Calculated properties

[SevenNet-l3i5 (machine-learned potential)] intermetallic Mn2CuGa in No. 123: formation energy = -0.05 eV/atom
[PBEsol] NiCoCr6Nb2Ta2 in No. 10: formation energy = -0.10 eV/atom
[MS2] Sn4Ge10SiC in No. 1 (remark: doubtful: it includes the strain energy of another functional's geometry): formation energy = 0.19 eV/atom
[rev-vdW-DF2] Au2CaGeS2Se2 in No. 5: formation energy = -0.65 eV/atom
[HSE06] PbCu2GeS2Se2 in No. 5: formation energy = -0.40 eV/atom
[HSE06] calcium tungsten sulfide CaWS4 in No. 13: formation energy = -0.91 eV/atom
[r²SCAN] intermetallic Mn7Ru in No. 229 (remark: doubtful): formation energy = 0.17 eV/atom
[r²SCAN] zirconium palladium nickel germanide ZrPd2NiGe2 in No. 115: formation energy = -0.31 eV/atom
[PET-OMAD-S (machine-learned potential)] W2Pt3 in I4/mmm: formation energy = -0.27 eV/atom
[PET-OMat-S (machine-learned potential)] platinum sulfide Pt4S in No. 114: formation energy = 0.14 eV/atom
[LDA] Ge2MoTe4 in No. 12 (remark: doubtful: it relaxed to a cell whose proportions differ from the given one's by over 8%): formation energy = 0.05 eV/atom
[HSE06] barium strontium yttrium oxide BaSrY2O5 in No. 2, P-1 order with 100% unlike pairs: formation energy = -3.27 eV/atom